Computed values

We ran transition-state theory on rev-vdW-DF2//r2SCAN+rVV10 on the etch step (*Si)SiF3 + HF(g) + HF(g) → *SiH + HF(g) + SiF4(g) (HF breaking the last Si-Si back bond, with a second HF as the proton's relay; once the site has reacted with 2 HF) on H-terminated Si(100)-(2×1), one H per dimer atom (1.18 nm² cell) (remark: r2SCAN+rVV10 missed its lab check on barriers) and found that its log10 of the rate coefficient in s⁻¹ for crossing the activation barrier from the adsorbed state, 25 °C is -12.5, its log10 of the rate coefficient in s⁻¹ for crossing the activation barrier from the adsorbed state, 250 °C is -2.0 and its log10 of the rate coefficient in s⁻¹ for crossing the activation barrier from the adsorbed state, 600 °C is 3.6.
We ran transition-state theory on ωB97M-V//r2SCAN+rVV10 on the reaction O-Si(nPr)(OMe)2* + H2O → O-Si(nPr)(OH)(OMe)* + MeOH (co-reactant's ligand exchange; following O-H* + Si(nPr)(OMe)3 → O-Si(nPr)(OMe)2* + MeOH; the grafted Si is bonded to one O of the surface) on hydroxylated α-cristobalite SiO₂(101) with 4.9 single silanols per nm² (1.63 nm² cell) (remark: r2SCAN+rVV10 missed its lab check on barriers; a higher saddle may lie on the way) and found that its lg(k/s⁻¹), adsorbed state → TS, at 300 °C is -0.4 and its lg(k/s⁻¹), adsorbed state → TS, at 400 °C is 1.3.
We ran transition-state theory on HSE06-D3(BJ)//r2SCAN+rVV10 with a CCSD(T) cluster correction on the reaction SiH2Cl2(g) → SiH2Cl* + Cl* (dissociative adsorption) at the two atoms of one dimer (bare Si and bare Si) on otherwise hydrogen-terminated silicon (001)-(2×1) with one germanium atom in the nearest equivalent top site not bonded to the reaction site (2.36 nm² cell) (remark: r2SCAN+rVV10 missed its lab check on barriers) and found that its lg(k/s⁻¹), adsorbed state → TS, at 800 °C is 11.3 and its lg(k/s⁻¹), adsorbed state → TS, at 1000 °C is 11.4.